Calculated properties

monoclinic OsNi₃B₄ in #6; PBE; average bond length from Ni to its 7 closest atoms: 2.203 Å